First-principles data

r2SCAN run on ordered Ge0.125Si0.875 in P3m1, neutral xenon interstitial, 32-atom cell, Ge-rich finished: formation enthalpy = 8.42 eV